{"compound": "ThSiTe", "space_group": "I4/mmm", "method": "r²SCAN", "cell volume per atom [Å^3/atom]": 26.9}
{"compound": "Mg3TeO6", "space_group": "R-3", "method": "r²SCAN", "LTC in the direction of easiest heat flow at 300 K from the phonon Boltzmann equation at the r2SCAN level [W/(m·K)]": 8.42}
{"compound": "Sc2GeSe", "space_group": "Cmcm", "system": "start: r²SCAN", "method": "G0W0@r2SCAN", "G0W0 electron lifetime at 2 eV [fs]": 2.97, "G0W0 electron inelastic mean free path at 2 eV [nm]": 0.6, "τ_h at 2 eV (G₀W₀) [fs]": 6.7, "hole λ_inel (2 eV, G₀W₀) [nm]": 3.2, "G0W0 electron inelastic mean free path at 5 eV [nm]": 0.5}
{"compound": "Bi4Al2S9", "space_group": "P-3c1", "system": "temperature: 300, mass of: Al, mass: 69.7", "method": "Boltzmann equation in r2SCAN+rVV10, with Al's mass set to 69.7", "off-diagonal share of the phonon thermal conductivity at 300 K from r2SCAN Boltzmann transport with one atomic species assigned a different mass [%]": 33.70, "four-phonon contribution to the total scattering rate of heat-carrying phonons at 300 K with one element's mass modified (BTE, r2SCAN) [%]": 8.8, "phonon MFP at 50% κ_L accumulation at 300 K from the r2SCAN BTE with the atomic mass of one element modified [nm]": 18.1, "r2SCAN phonon thermal conductivity in the a direction at 300 K from Boltzmann transport theory with one element's mass artificially altered [W/(m·K)]": 1.11, "κ_L along b at 300 K (r2SCAN, phonon BTE, modified mass for one element) [W/(m·K)]": 1.11, "r²SCAN Boltzmann transport lattice thermal conductivity κ_lat along c at 300 K with an artificial mass for one element [W/(m·K)]": 1.29}
{"compound": "Ba3SiO5 (tribarium silicate)", "space_group": "I4/mcm", "system": "temperature: 300", "method": "Boltzmann equation in PBEsol", "mean relative phonon linewidth at 300 K (BTE, PBEsol) [%]": 8.24}
{"compound": "MgIn2Se2S2", "space_group": "R-3m", "system": "temperature: 300, grain: 50, mass of: S, mass: 79.0", "method": "Boltzmann equation in r2SCAN+rVV10, with S's mass set to 79", "r2SCAN Boltzmann-transport lattice thermal conductivity κ_lat at 300 K, averaged over x, y and z, with the mass of one element artificially changed [W/(m·K)]": 6.44, "lattice thermal conductivity along the most conductive direction at 300 K (BTE, r2SCAN, atomic mass of one element changed) [W/(m·K)]": 8.94, "r2SCAN BTE phonon thermal conductivity κ_ph in the direction of poorest heat conduction at 300 K, with one element assigned a different mass [W/(m·K)]": 1.43, "lattice thermal conductivity anisotropy κ_max/κ_min at 300 K with one element's mass changed (BTE, r2SCAN)": 6.26, "direction-averaged κ_L at 300 K without isotope scattering (r2SCAN phonon BTE, modified atomic mass for one element) [W/(m·K)]": 6.52, "mean relative phonon linewidth at 300 K (BTE, r2SCAN, one element's mass changed) [%]": 2.17}
{"compound": "TiSi2O6", "space_group": "C2", "method": "r²SCAN", "formation energy [eV/atom]": -3.07}
{"compound": "Pd2Zn", "space_group": "Pnma", "method": "isotropic Eliashberg theory in r2SCAN", "r2SCAN-based isotropic Migdal–Eliashberg critical temperature corrected for spin-orbit interaction where applicable [K]": 0.0}
{"compound": "AgZn2GaTe4", "space_group": "I-42m", "method": "HSE06+D3", "cell volume per atom [Å^3/atom]": 28.4}
{"compound": "double perovskite barium indium niobate", "method": "HSE06", "calculated direct gap E_g^dir [eV]": 5.25, "calculated E_g (with SOC) [eV]": 5.20, "crystallographic density D_x [g cm⁻³]": 6.76, "E_hull (compound itself excluded from the hull) [meV/atom]": -55}
{"compound": "Ga3BN4", "space_group": "Cm", "method": "HSE06", "calculated direct gap E_g^dir [eV]": 3.67, "calculated E_g (with SOC) [eV]": 3.67, "crystallographic density D_x [g cm⁻³]": 5.79, "E_hull (compound itself excluded from the hull) [meV/atom]": 281}
{"compound": "Ti3CBi", "space_group": "Cmcm", "method": "r²SCAN", "incompressibility [GPa]": 120}
{"compound": "Tl8S3Cl2", "space_group": "C2/m", "method": "r2SCAN+rVV10", "magnetic moment [μB per atom]": 0.00}
{"compound": "zinc-blende cadmium selenide", "space_group": "F-43m", "lab value": "CdSe (P63mc): refractive index = 2.5 (single crystal, at 10000 nm); CdSe (wurtzite, P63mc): size of the birefringence = 0.019 (single crystal), electronic permittivity = 5.98 (averaged)", "method": "an independent-particle absorption spectrum (r2SCAN, shifted to HSE06's gap)", "photon energy at α = 1 × 10⁴ cm⁻¹ [eV]": 1.54, "long-wavelength birefringence in the independent-particle approximation": 0.000, "polarization anisotropy of the absorption onset [eV]": 0.00, "independent-particle refractive index in the long-wavelength limit": 2.48, "IPA optical dielectric constant": 6.15, "photovoltaic efficiency limit for an absorber thickness of 50 nm [%]": 12.6}
{"compound": "SrSnSiO5", "space_group": "C2/c", "method": "r²SCAN", "calculated band gap [eV]": 4.00}
{"compound": "Al2WO6", "space_group": "P-31m", "method": "Boltzmann equation in r2SCAN", "ratio of coherence conductivity κ_c to total lattice thermal conductivity κ_L at 300 K (BTE with the r2SCAN functional) [%]": 1.58, "lattice thermal conductivity anisotropy ratio κ_max/κ_min at 300 K (BTE, r2SCAN)": 1.21, "minimum principal component of κ_ph(300 K) from the BTE at the r²SCAN level [W/(m·K)]": 21.38, "mean relative phonon linewidth at 300 K (r2SCAN) [%]": 0.8, "direction-averaged lattice contribution to the thermal conductivity at 300 K from Boltzmann transport theory at the r2SCAN level [W/(m·K)]": 22.85}
{"compound": "CoPtO2 (platinum cobaltate)", "space_group": "R-3m", "method": "r2SCAN, for the best-conducting or the mean polarisation", "remark": "above a zero of ε1 at 1.81 eV that is too damped to count", "energy ħω_pl of the lowest plasma resonance (highest-conductivity or mean polarisation) [eV]": 5.24}
{"compound": "ReAl", "space_group": "P4/nmm", "method": "r²SCAN", "cell volume per atom [Å^3/atom]": 14.1}
{"compound": "Cs3ErS3", "space_group": "C2/m", "method": "r2SCAN+rVV10", "remark": "4f moments left out", "magnetic moment [μB per atom]": 0.00}
{"compound": "Mo2InN", "space_group": "P63/mmc", "method": "r²SCAN", "formation energy [eV/atom]": -0.06}
{"compound": "Au2SnO3", "space_group": "P2_12_12_1", "method": "G0W0@r2SCAN", "electron Fermi-surface complexity factor from one-shot GW": 2, "G0W0 electron effective mass along the lightest direction [mₑ]": 0.49, "G0W0 electron effective mass along the heaviest direction [mₑ]": 1.81, "assured n-type complexity factor calculated with G0W0": 2, "assured electron density-of-states effective mass (G0W0) [mₑ]": 1.13}
{"compound": "MgSb4O9", "space_group": "P2/c", "method": "HSE06", "calculated band gap [eV]": 3.56}
{"compound": "SrCrO4", "space_group": "P21/c", "lab value": "refractive index = 2.01", "method": "r2SCANh, of the electrons alone, at long wavelengths", "linear birefringence": 0.072, "refr. index": 1.809}
{"compound": "alpha-gallium oxide", "lab value": "electronic permittivity = 3.69 (α, corundum)", "method": "PBE0", "high-frequency relative permittivity": 3.83, "lowest optical phonon frequency at Γ [cm^-1]": 158, "maximum zone-center phonon frequency with LO-TO splitting [cm^-1]": 717}